First-principles data

Co substituting for Ni in C15 HfNi2 (Fd-3m) (1 in 16) was studied in vdW-DF-cx (remark: doubtful: it includes the strain energy of another functional's geometry), where its substitutional energy equals 0.11 eV.
Within MACE-MPA-0 (machine-learned potential), the (100) surface plane of tetragonal lanthanum aluminate (I4/mcm) (t_film = 8.1 Å) is found to have a surface energy σ of 1.13 J m⁻².
Within r2SCAN, cubic NaO₃Br (P2₁3) (remark: doubtful) is found to have a mean nearest-neighbour distance of 1.815 Å and a shortest interatomic distance of 1.673 Å.
Within r2SCAN+D3(BJ), monoclinic TaMoSe₄ (Cm) is found to have an average volume per atom of 21.1 Å³ per atom.
monoclinic Ni₂Au (C2/m) was studied in PBE, where its cell parameter a equals 13.77 Å, its b lattice parameter equals 2.734 Å, its lattice constant c equals 4.515 Å, its density equals 12.94 g/cm3, its mean nearest-neighbour distance equals 2.577 Å and its lattice angle β of the conventional cell equals 108.3 degrees.
The (001) surface plane of rock salt indium nitride (Fm3̄m) (t_film = 9.3 Å) was studied in PBE, where its calculated E_gap equals 0.00 eV. In the lab, bulk InN (wurtzite, P63mc) shows a band gap of 0.7 eV (298 K, approximate).
Within PBEsol, the (110) surface plane of orthorhombic GeSiO₄ (C222₁) (t_film = 10.0 Å) is found to have a surface energy σ of 1.04 J m⁻².
A sheet of 1T-PtSe2 (P-3m1) (1 layer) was studied in PBE, where its electron affinity χ equals 4.22 eV.
A two-dimensional crystal of Hf₄Zr₂Se₇S₅ was studied in r2SCAN, where its electron affinity χ equals 5.11 eV.
Within r2SCAN, a neutral Al monovacancy (V_{Al}) (site 3 of 3) in triclinic Na₇Al₃O₈ (P1̄) (36-atom supercell, referenced to the pure elements) is found to have an E_f of 12.18 eV.
A (001)-oriented film of niobium carbide (about 9 Å thick, with molybdenum in place of the outermost niobium) was studied in PBE, where its mean nearest-neighbour distance equals 2.135 Å, its vertical distance between the top and bottom atoms equals 6.721 Å and its minimum distance d_min from a substitution site to any atom in the rest of the slab equals 2.025 Å.
The (110) surface of NbZrCN (P4/mmm) (4.5 Å film) was studied in PBEsol, where its mean nearest-neighbour distance equals 2.140 Å, its height difference between the highest and lowest nuclei in the film equals 2.341 Å and its shortest interatomic distance equals 2.139 Å.
The (010) surface plane of monoclinic Ga₃AlP₂As₂ (Cm) (t_film = 8.0 Å) was studied in HSE06@PBE, where its calculated E_gap equals 1.86 eV.
monoclinic BiSb₃Se₂Te₄ (Cm) was studied in r2SCAN+D3(BJ) (remark: doubtful: the gap is so narrow that the bands may be inverted), where its average electron effective mass equals 0.09 m₀.
Within PBEsol, rhombohedral CoNiO₃ (R3c) is found to have a net magnetization of 0.19 μB/atom.
Within PBEsol, Se replacing N (Se_{N}) (site 4 of 5) in tetragonal Ta₃Nb₃CN₅ (P4mm) (dopant: Se, 5%) is found to have a cell parameter a of 3.101 Å, a lattice constant c of 13.69 Å, an average distance from the impurity site to the 6 nearest atoms of 2.527 Å and a volumetric strain based on volume per atom of 3.527 %.